Simulation summary

Calculations on Ni₃Mn₃PtFe (space group Pm) with r2SCAN (remark: doubtful: it includes the strain energy of another functional's geometry) yield a FePtNi₆–FePtMn₆ mixing energy (P6̄m2 endmembers as reference) of -299.8 meV atom⁻¹.